{"compound": "HgPbSe2", "space_group": "P-4m2", "system": "(110) biaxial strain, ε = +3%", "method": "PBEsol", "volume [Å³ per atom]": 33.7}
{"compound": "L12 Mn3Ge", "space_group": "Pm-3m", "system": "uniaxially strained by -2.4% along [001]", "method": "CHGNet 0.3.0 (machine-learned potential)", "volume [Å³ per atom]": 12.1}
{"compound": "MgGa2SnN4", "space_group": "Pmm2", "method": "PBEsol+D3", "remark": "doubtful: it includes the strain energy of another functional's geometry", "formation energy [eV per atom]": -0.68}
{"compound": "AgHg2AlS4", "space_group": "I-42m", "method": "r²SCAN", "formation energy [eV per atom]": -0.57}